Zr₂Ru₃Sb₂ [R3m, #160], hole-type charge carriers; HSE06 + spin-orbit coupling; Seebeck coefficient at 600 K (doping 1e+18 per cm³) 561 μV/K; Seebeck coefficient at 600 K (doping 1e+19 per cm³) 365 μV/K; Seebeck coefficient at 600 K (doping 1e+20 per cm³) 188 μV/K; Seebeck coefficient at 600 K (doping 1e+21 per cm³) 62 μV/K
CaZrSi2O7 [C2], holes; HSE06 + spin-orbit coupling; Seebeck coefficient at 600 K (doping 1e+18 per cm³) 792 μV/K; Seebeck coefficient at 600 K (doping 1e+19 per cm³) 594 μV/K; Seebeck coefficient at 600 K (doping 1e+20 per cm³) 396 μV/K; Seebeck coefficient at 600 K (doping 1e+21 per cm³) 202 μV/K
SbSe₂ [C2/m, #12], electron carriers; HSE06 + spin-orbit coupling; Seebeck coefficient at 600 K (doping 1e+18 per cm³) -514 μV/K; Seebeck coefficient at 600 K (doping 1e+19 per cm³) -320 μV/K; Seebeck coefficient at 600 K (doping 1e+20 per cm³) -162 μV/K; Seebeck coefficient at 600 K (doping 1e+21 per cm³) -64 μV/K
Na2C2O4 [P21/c], electrons; HSE06 + spin-orbit coupling; Seebeck coefficient at 600 K (doping 1e+18 per cm³) -708 μV/K; Seebeck coefficient at 600 K (doping 1e+19 per cm³) -510 μV/K; Seebeck coefficient at 600 K (doping 1e+20 per cm³) -314 μV/K; Seebeck coefficient at 600 K (doping 1e+21 per cm³) -132 μV/K
Sr₇H₁₂Br₂ [P6̄, #174], electron carriers; HSE06 + spin-orbit coupling; Seebeck coefficient at 600 K (doping 1e+18 per cm³) -737 μV/K; Seebeck coefficient at 600 K (doping 1e+19 per cm³) -539 μV/K; Seebeck coefficient at 600 K (doping 1e+20 per cm³) -343 μV/K; Seebeck coefficient at 600 K (doping 1e+21 per cm³) -165 μV/K
β-magnesium sulphate, electron carriers; HSE06 + spin-orbit coupling; Seebeck coefficient at 600 K (doping 1e+18 per cm³) -495 μV/K; Seebeck coefficient at 600 K (doping 1e+19 per cm³) -299 μV/K; Seebeck coefficient at 600 K (doping 1e+20 per cm³) -124 μV/K
tetrasodium orthosilicate [P1̄, #2], electron carriers; HSE06 + spin-orbit coupling; Seebeck coefficient at 600 K (doping 1e+18 per cm³) -488 μV/K; Seebeck coefficient at 600 K (doping 1e+19 per cm³) -292 μV/K; Seebeck coefficient at 600 K (doping 1e+20 per cm³) -120 μV/K
Pt₅InP [P4/mmm, #123], electron carriers; HSE06 + spin-orbit coupling; Seebeck coefficient at 600 K (doping 1e+18 per cm³) -2 μV/K; Seebeck coefficient at 600 K (doping 1e+19 per cm³) -2 μV/K; Seebeck coefficient at 600 K (doping 1e+20 per cm³) -2 μV/K; Seebeck coefficient at 600 K (doping 1e+21 per cm³) -8 μV/K
Hg₂Cd₂ZnSe₅ [I4̄m2, #119], hole-type charge carriers; r²SCAN + spin-orbit coupling (remark: The undoped crystal's own electrons and holes change the coefficient by 10 μV/K or more up to 10¹⁹ per cm³ at 600 K and up to 10²⁰ at 900 K, and the second set's often at heavier doping and lower temperature too. Those values, of which some even have their sign reversed, hang on the gap, and on giving electrons and holes the same relaxation time. r2SCAN usually makes a gap too narrow. HSE06 gives these bands a gap of 0.68 eV); Seebeck coefficient at 600 K (doping 1e+18 per cm³) -107 μV/K; Seebeck coefficient at 600 K (doping 1e+19 per cm³) 342 μV/K; Seebeck coefficient at 600 K (doping 1e+20 per cm³) 218 μV/K; Seebeck coefficient at 600 K (doping 1e+21 per cm³) 82 μV/K
K₂La₂Ti₃O₁₀ [I4/mmm, #139], electron carriers; r²SCAN + spin-orbit coupling; Seebeck coefficient at 600 K (doping 1e+18 per cm³) -531 μV/K; Seebeck coefficient at 600 K (doping 1e+19 per cm³) -333 μV/K; Seebeck coefficient at 600 K (doping 1e+20 per cm³) -138 μV/K; Seebeck coefficient at 600 K (doping 1e+21 per cm³) -55 μV/K
ZrS2 [R-3m], holes; r²SCAN + spin-orbit coupling (remark: The undoped crystal's own electrons and holes change the coefficient by 10 μV/K or more up to 10¹⁸ per cm³ at 900 K, and the second set's often at heavier doping and lower temperature too. Those values hang on the gap, and on giving electrons and holes the same relaxation time. r2SCAN usually makes a gap too narrow. HSE06 gives these bands a gap of 1.58 eV); Seebeck coefficient at 600 K (doping 1e+18 per cm³) 675 μV/K; Seebeck coefficient at 600 K (doping 1e+19 per cm³) 477 μV/K; Seebeck coefficient at 600 K (doping 1e+20 per cm³) 280 μV/K; Seebeck coefficient at 600 K (doping 1e+21 per cm³) 108 μV/K
BiInTe [Pnma], holes; r²SCAN + spin-orbit coupling (remark: The undoped crystal's own electrons and holes change the coefficient by 10 μV/K or more up to 10¹⁹ per cm³ at 600 K and up to 10²⁰ at 900 K, and the second set's often at heavier doping and lower temperature too. Those values, of which some even have their sign reversed, hang on the gap, and on giving electrons and holes the same relaxation time. r2SCAN usually makes a gap too narrow. HSE06 gives these bands a gap of 0.37 eV); Seebeck coefficient at 600 K (doping 1e+18 per cm³) -60 μV/K; Seebeck coefficient at 600 K (doping 1e+19 per cm³) 262 μV/K; Seebeck coefficient at 600 K (doping 1e+20 per cm³) 186 μV/K; Seebeck coefficient at 600 K (doping 1e+21 per cm³) 47 μV/K
Ag5VS4F2 [Amm2], electrons; r²SCAN + spin-orbit coupling (remark: The undoped crystal's own electrons and holes change the coefficient by 10 μV/K or more up to 10¹⁹ per cm³ at 600 K and up to 10²⁰ at 900 K, and the second set's often at heavier doping and lower temperature too. Those values, of which some even have their sign reversed, hang on the gap, and on giving electrons and holes the same relaxation time. r2SCAN usually makes a gap too narrow. HSE06 gives these bands a gap of 1.10 eV); Seebeck coefficient at 600 K (doping 1e+18 per cm³) -52 μV/K; Seebeck coefficient at 600 K (doping 1e+19 per cm³) -329 μV/K; Seebeck coefficient at 600 K (doping 1e+20 per cm³) -206 μV/K; Seebeck coefficient at 600 K (doping 1e+21 per cm³) -86 μV/K
PbP₇ [P2₁/c, #14], hole-type charge carriers; r²SCAN + spin-orbit coupling (remark: The undoped crystal's own electrons and holes change the coefficient by 10 μV/K or more up to 10¹⁸ per cm³ at 900 K, and the second set's often at heavier doping and lower temperature too. Those values hang on the gap, and on giving electrons and holes the same relaxation time. r2SCAN usually makes a gap too narrow. HSE06 gives these bands a gap of 1.21 eV); Seebeck coefficient at 600 K (doping 1e+18 per cm³) 573 μV/K; Seebeck coefficient at 600 K (doping 1e+19 per cm³) 376 μV/K; Seebeck coefficient at 600 K (doping 1e+20 per cm³) 190 μV/K; Seebeck coefficient at 600 K (doping 1e+21 per cm³) 38 μV/K
MgZn₃S₄ [P4̄3m, #215], electron carriers; r²SCAN + spin-orbit coupling; Seebeck coefficient at 600 K (doping 1e+18 per cm³) -389 μV/K; Seebeck coefficient at 600 K (doping 1e+19 per cm³) -200 μV/K; Seebeck coefficient at 600 K (doping 1e+20 per cm³) -65 μV/K
Sr₂CrO₅ [C2/m, #12], electron carriers; HSE06 + spin-orbit coupling (remark: The electrons are so heavy that they may hop rather than move in bands, which the calculation assumes); Seebeck coefficient at 600 K (doping 1e+18 per cm³) -847 μV/K; Seebeck coefficient at 600 K (doping 1e+19 per cm³) -648 μV/K; Seebeck coefficient at 600 K (doping 1e+20 per cm³) -450 μV/K; Seebeck coefficient at 600 K (doping 1e+21 per cm³) -252 μV/K